Formula & Space group & System & Method & Remark & Result \\
\hline
CaPt2ZnGe & P4/nmm & - & r2SCAN-L & - & density of states within about 0.2 eV of the Fermi level 0.472 states/eV per atom \\
calcium iridium gallium oxide Ca$_2$IrGaO$_6$ & C2/m & +0.75% biaxial strain in the (010) plane & DFT (PBEsol) & - & density of states within about 0.2 eV of the Fermi level 0.548 states/eV per atom; spin polarisation near the Fermi level -34.30 %; largest spin moment on one atom 0.878 μB; energy relative to the unstrained cell 1.107 meV/atom; mean in-plane stress, positive in tension 2.347 GPa \\
MgIn2 & I4/mmm & +1.5% uniaxial strain along [110] & DFT-LDA & - & density of states within about 0.2 eV of the Fermi level 0.426 states/eV per atom; mean Fermi velocity 11.24 10⁵ m/s; energy relative to the unstrained cell -0.315 meV/atom; uniaxial stress, positive in tension 0.125 GPa \\
yttrium palladium selenide YPd$_5$Se & P4/mmm & +3% uniaxial strain along [001], other dimensions held & HSE06 hybrid DFT & - & density of states within about 0.2 eV of the Fermi level 0.361 states/eV per atom \\
yttrium scandium zinc nitride YSc$_2$ZnN & P4/mmm & - & LDA+U+SOC & - & density of states within about 0.2 eV of the Fermi level 0.875 states/eV per atom \\
intermetallic MgHfNi$_4$ & F$\bar{4}$3m & - & optB86b-vdW & - & density of states within about 0.2 eV of the Fermi level 0.704 states/eV per atom \\
TaPt2S3Se3 & Cm & - & rev-vdW-DF2 & - & density of states within about 0.2 eV of the Fermi level 0.487 states/eV per atom \\
intermetallic CoGaAl$_2$ & Cmcm & - & DFT (PBEsol) & - & density of states within about 0.2 eV of the Fermi level 0.380 states/eV per atom; shear modulus (Hill average) 58.04 GPa; Young's modulus (Hill average) 149.5 GPa; Poisson's ratio (Hill average) 0.288; longitudinal speed of sound in a polycrystal 5.969 km/s; transverse speed of sound in a polycrystal 3.256 km/s \\
intermetallic TiPd$_7$ & P$\bar{6}$m2 & - & r2SCAN meta-GGA & - & density of states within about 0.2 eV of the Fermi level 0.967 states/eV per atom; shear modulus (Hill average) 53.04 GPa; Young's modulus (Hill average) 145.5 GPa; elastic constant C11 270.1 GPa; elastic constant C12 156.4 GPa; elastic constant C13 133.6 GPa \\
SrAu2Sn2 & P4/nmm & - & TPSS & doubtful & density of states within about 0.2 eV of the Fermi level 0.446 states/eV per atom \\
intermetallic FeIr$_3$Ga$_2$ & P4/mmm & +2% biaxial strain in the (110) plane & r2SCAN meta-GGA & - & density of states within about 0.2 eV of the Fermi level 0.317 states/eV per atom; spin polarisation near the Fermi level -25.34 %; largest spin moment on one atom 3.367 μB \\
WMoPt2 & P4/mmm & - & DFT-LDA & - & density of states within about 0.2 eV of the Fermi level 0.799 states/eV per atom; mean Fermi velocity 4.380 10⁵ m/s \\
bismuth indium nitride Bi$_6$In$_2$N & Fm$\bar{3}$m & - & r2SCAN meta-GGA & doubtful & density of states within about 0.2 eV of the Fermi level 0.575 states/eV per atom \\
TaPt3 & Pm-3m & - & r2SCAN meta-GGA & - & density of states within about 0.2 eV of the Fermi level 1.220 states/eV per atom; mean Fermi velocity 2.623 10⁵ m/s; shear modulus (Hill average) 72.30 GPa; Young's modulus (Hill average) 199.9 GPa; elastic constant C11 388.1 GPa; elastic constant C12 231.7 GPa \\
EuZnGa2 & Cmcm & - & DFT (PBEsol) & - & density of states within about 0.2 eV of the Fermi level 0.996 states/eV per atom; spin polarisation near the Fermi level 65.93 %; largest spin moment on one atom 6.522 μB \\
YNi2B2C & I4/mmm & +3% shear strain between [001] and [100] & DFT-LDA & - & density of states within about 0.2 eV of the Fermi level 0.455 states/eV per atom; energy relative to the unstrained cell 1.935 meV/atom; shear stress 2.010 GPa \\
intermetallic LaCoGa$_6$ & P4/mmm & - & DFT-LDA & - & density of states within about 0.2 eV of the Fermi level 0.420 states/eV per atom \\
WTi$_2$S$_2$Te$_4$ & P3m1 & on the lattice of WMo2S2Te4 & rev-vdW-DF2 & - & density of states within about 0.2 eV of the Fermi level 0.832 states/eV per atom \\
Fe$_6$CN$_2$ & P$\bar{3}$1m & at 15 GPa & DFT (PBEsol) & - & density of states within about 0.2 eV of the Fermi level 1.081 states/eV per atom; spin polarisation near the Fermi level -41.25 %; largest spin moment on one atom 1.226 μB; magnetocrystalline anisotropy (positive for an easy axis) -0.040 meV/atom; magnetocrystalline anisotropy per volume (positive for an easy axis) -0.749 MJ/m³; orbital moment of the most magnetic element 0.012 μB \\
intermetallic Fe$_7$Co & Pmmm & - & HSE06 hybrid DFT & - & density of states within about 0.2 eV of the Fermi level 0.382 states/eV per atom; spin polarisation near the Fermi level -52.78 %; largest spin moment on one atom 3.052 μB \\
Ti4O5 & I4/m & - & GFN1-xTB (tight binding) & - & density of states within about 0.2 eV of the Fermi level 2.207 states/eV per atom \\
chromium cobalt germanide Cr$_2$CoGe & F$\bar{4}$3m & - & WC & doubtful & density of states within about 0.2 eV of the Fermi level 0.968 states/eV per atom; mean Fermi velocity 1.584 10⁵ m/s; spin polarisation near the Fermi level 86.59 %; largest spin moment on one atom 1.563 μB \\
Ti$_3$S$_4$Te$_2$ & C2/m & - & r2SCAN+D3(BJ) & - & density of states within about 0.2 eV of the Fermi level 0.252 states/eV per atom \\
intermetallic YAuPd$_4$ & F$\bar{4}$3m & - & rev-vdW-DF2+U+SOC & doubtful & density of states within about 0.2 eV of the Fermi level 0.608 states/eV per atom \\
scandium tantalum carbide Sc$_2$TaC$_2$ & C2/c & -3% biaxial strain in the (001) plane & r2SCAN meta-GGA & - & density of states within about 0.2 eV of the Fermi level 0.327 states/eV per atom; energy relative to the unstrained cell 29.48 meV/atom; mean in-plane stress, positive in tension -11.40 GPa \\
intermetallic NiCu$_9$ & Cm & - & DFT (PBEsol) & - & density of states within about 0.2 eV of the Fermi level 0.384 states/eV per atom \\
intermetallic Ir$_8$Ni & I4/mmm & -0.75% uniaxial strain along [100] & HSEsol+SOC & - & density of states within about 0.2 eV of the Fermi level 0.851 states/eV per atom \\
hexagonal NbB$_2$ & - & - & SCAN & - & density of states within about 0.2 eV of the Fermi level 0.336 states/eV per atom; mean Fermi velocity 8.389 10⁵ m/s \\
intermetallic NdAuAl & P$\bar{6}$2m & - & DFT (PBEsol) & doubtful: the run may have ended in a false, metastable or unconverged electronic or spin state & density of states within about 0.2 eV of the Fermi level 2.274 states/eV per atom; spin polarisation near the Fermi level 78.22 %; largest spin moment on one atom 3.093 μB \\
intermetallic Hf$_5$Fe & C2/m & +0.5% uniaxial strain along [001] & DFT (PBEsol) & - & density of states within about 0.2 eV of the Fermi level 1.073 states/eV per atom; energy relative to the unstrained cell 0.133 meV/atom; uniaxial stress, positive in tension 0.522 GPa \\
TiSSe & Cm & - & rev-vdW-DF2 & - & density of states within about 0.2 eV of the Fermi level 0.498 states/eV per atom \\
InMnVCl6 & P312 & - & mBEEF & - & density of states within about 0.2 eV of the Fermi level 0.505 states/eV per atom; spin polarisation near the Fermi level 99.91 %; largest spin moment on one atom 4.522 μB \\